DFT results

| Crystal | Space group | System | Method | Remark | Result |
|---|---|---|---|---|---|
| Hf₂PdCu intermetallic | #123 | - | r2SCAN+SOC | doubtful: it includes the strain energy of another functional's geometry | ΔH_f -0.36 eV atom⁻¹ |
| scandium polonide(11-20) surface | #194 | 8.0 Å thick layer | DFT (LDA) | - | average DOS within approximately ±0.2 eV of the Fermi level 0.953 states/eV per atom |